Computed values

Q: What does r2SCAN give for Na3Sm2BiS6 (space group C2/m)?
A: The mean Bader effective charge Q_B of Na is 0.87 e, the mean Bader effective charge Q_B of Sm is 1.95 e, the mean Bader effective charge Q_B of Bi is 1.39 e and the mean Bader effective charge Q_B of S is -1.32 e.

Q: What does r2SCAN+rVV10 give for Cu2In2Te3S (space group C2)?
A: The mean Bader effective charge Q_B of Cu is 0.31 e, the mean Bader effective charge Q_B of In is 0.91 e, the mean Bader effective charge Q_B of Te is -0.51 e and the mean Bader effective charge Q_B of S is -0.90 e.

Task: estimate the r2SCAN result for Y2ScZrO (space group P4/mmm).
Answer: mean Bader effective charge Q_B of Y 0.90 e, mean Bader effective charge Q_B of Sc 0.58 e, mean Bader effective charge Q_B of Zr -0.81 e and mean Bader effective charge Q_B of O -1.57 e

Q: What does r2SCAN+U give for CsBaNpBr6 (space group P-31c)?
A: The mean Bader effective charge Q_B of Cs is 0.88 e, the mean Bader effective charge Q_B of Ba is 1.58 e, the mean Bader effective charge Q_B of Np is 2.01 e and the mean Bader effective charge Q_B of Br is -0.75 e.

Q: What does r2SCAN give for Li10B14O25Cl2 (space group F23)?
A: The mean Bader effective charge Q_B of Li is 0.91 e, the mean Bader effective charge Q_B of B is 2.43 e, the mean Bader effective charge Q_B of O is -1.65 e and the mean Bader effective charge Q_B of Cl is -0.89 e.

Q: What does r2SCAN give for Sr3LaZn4 (space group P4/mmm)?
A: The mean Bader effective charge Q_B of Sr is 1.23 e, the mean Bader effective charge Q_B of La is 1.12 e and the mean Bader effective charge Q_B of Zn is -1.20 e.

Q: What does r2SCAN give for Sc5AlSn3 (space group P63/mcm)?
A: The mean Bader effective charge Q_B of Sc is 1.36 e, the mean Bader effective charge Q_B of Al is -1.02 e and the mean Bader effective charge Q_B of Sn is -1.93 e.

Task: estimate the r2SCAN+rVV10 result for Ca2La3Bi3 (space group P63/mcm).
Answer: mean Bader effective charge Q_B of Ca 1.28 e, mean Bader effective charge Q_B of La 1.10 e and mean Bader effective charge Q_B of Bi -1.87 e